Cd₃Tb (P6₃/mmc, #194) by r²SCAN → CIE 1976 lightness 82, a* coordinate in CIELAB color space -2, CIELAB yellow-blue coordinate b* 5, CIELAB chroma 5